PBE0-D3(BJ)//ωB97X-D3(BJ) predicts that the gas-phase ion-pair formation e⁻ + EtC≡CEt → CH3CH2CC⁻ + C2H5⁺ + e⁻ (parent molecule: 3-hexyne) (remark: not checked against measurements) has a thermodynamic threshold (T = 0 K) of 10.74 eV.